Computed values

Within r2SCAN, NbZrN (No. 129) is found to have an E_form of -1.26 eV/atom.
antiperovskite TlTi3N was studied in r2SCAN, where its E_form equals -0.86 eV/atom.
TaBaSe3 (No. 194) was studied in r2SCAN+rVV10, where its E_form equals -1.53 eV/atom.
ZrMgO3 (No. 148) was studied in r2SCAN+rVV10, where its E_form equals -3.41 eV/atom.
Ta4K2O11 (No. 167) was studied in r2SCANh, where its E_form equals -3.03 eV/atom.
Within r2SCAN, AuHf (No. 123) is found to have an E_form of -0.43 eV/atom.
Within r2SCAN, tetragonal W5Si3 is found to have an E_form of -0.16 eV/atom. As measured, W5Si3 (I4/mcm) has a formation enthalpy of -0.22 eV/atom.
Within r2SCAN, Hf2Sr3O7 (No. 68) is found to have an E_form of -3.53 eV/atom.